Computed values

Crystal & Symmetry & Method & Result \\
\hline
Hf2NiPdCu2In2 & P-4m2 & r²SCAN & electric field gradient Vzz at In 0.85 ×10²¹ V/m²; In-site field-gradient asymmetry parameter 0.17; In quadrupolar coupling magnitude 15.9 MHz; frequency of the uppermost In NQR line 2.65 MHz \\
Co4Ir5 & I4/mmm & r²SCAN & bulk modulus B 262 GPa \\
Ti4NiZn5 & P4/mmm & r²SCAN & mean atoms-in-molecules (AIM) charge on Ti 1.02 e; mean atoms-in-molecules (AIM) charge on Ni -0.29 e; mean atoms-in-molecules (AIM) charge on Zn -0.76 e \\
La8RhZn2 & C2/m & r²SCAN & CIELAB lightness L* 84; a* value -1; b* coordinate in CIELAB colour space 3; C* (CIELAB color) 3 \\